Calculated properties

## fluorinated α-Al2O3(0001), with 10.2 F per nm², reaction Al* + 3 F* + HCOOH(g) → Al vacancy + AlF2(HCOO)(g) + HF(g) at a top Al atom (originally bonded to 3 F and 3 O), in a rebuilt form of the surface, 1.37 nm² cell
RPBE//r2SCAN+rVV10 results
remark: r2SCAN+rVV10 missed its lab check on which materials etch; the starting site has a lower form; the surface has many rebuilt forms, and lower ones may exist
overall reaction energy, normalised to the number of atoms removed: 2.67 eV